Calculated properties

With DFT-LDA, we obtain for AuBiH4 [Cmmm] (pressurized to 2 GPa) a density of states N(E) averaged over approximately EF ± 0.2 eV of 0.244 states/eV per atom. With DFT (PBE), we obtain for VMoN2 [P-6m2] (+0.5% uniaxial strain along [11-20]) a density of states N(E) averaged over approximately EF ± 0.2 eV of 0.494 states/eV per atom, a mean Fermi velocity ⟨vF⟩ of 4.075 10⁵ m/s, a total energy per atom referenced to zero strain of 0.370 meV/atom and a uniaxial tensile stress (negative in compression) of 2.752 GPa. Calculations on Fe2PtNi [Pmmm] with r2SCAN meta-GGA yield a density of states N(E) averaged over approximately EF ± 0.2 eV of 0.578 states/eV per atom, a mean Fermi velocity ⟨vF⟩ of 4.798 10⁵ m/s, a spin polarization near EF of -50.08 % and a highest spin magnetic moment among all atomic sites of 3.020 μ_B. Calculations on Cr4SeTe3 [P4mm] with LAK (remark: not the ground state) yield a density of states N(E) averaged over approximately EF ± 0.2 eV of 0.422 states/eV per atom, a spin polarization near EF of 39.98 % and a highest spin magnetic moment among all atomic sites of 0.442 μ_B.